DFT results

O_i in amorphous InGaZnO4 with a low mass density of 5.24 g/cm³, at a site where it rests at charge 0 as a peroxide ion, with O bonded to Ga at 1.93 Å, Zn at 2.25 Å, In at 2.48 Å, and O bonded to Zn at 2.11 Å, In at 2.15 Å, Zn at 2.38 Å; HSE06 (relaxed in HSE06) (remark: a learned potential made the glass; not checked against measurements, and a related check on crystals missed; one site in one model; a lower form of another sort isn't counted); effective correlation energy U_eff: -0.65 eV
substitutional nitrogen impurity (N_O) in an amorphous oxide of In and Zn in the atomic ratio 1:3, O site originally coordinated by three Zn at 1.96, 1.96 and 1.99 Å and one In at 2.18 Å; HSE06 (relaxed in HSE06) (remark: a learned potential made the glass; not checked against measurements, and a related check on crystals missed; one site in one model; may include the glass's own relaxation); effective correlation energy U_eff: 0.26 eV
O interstitial near the amorphous HfO2/amorphous In3GaZn2O8 interface, 1.8 Å into the amorphous In3GaZn2O8 from interface 1, bonded to 1 Hf + 1 In + 1 O at charge +2, bonded to 2 Hf + 1 Zn at charge -2; HISS (remark: one site in one model; its depth differs with its charge; the same calculation in HSE06 missed its lab check); defect effective U parameter centered on charge state +1: 0.72 eV; defect effective U parameter centered on charge state 0: 1.99 eV; defect effective U parameter centered on charge state -1: -0.80 eV
molecular O2 at an interstitial site in a-Ga-Zn-O (Ga:Zn atomic ratio 5:1), next to a void, where at charge 0 it settles as molecular O2 in the triplet state, both O atoms lacking bonds to metal cations; HSE06 (remark: a learned potential made the glass; not checked against measurements, and a related check on crystals missed; one site in one model); effective correlation energy U_eff: 0.05 eV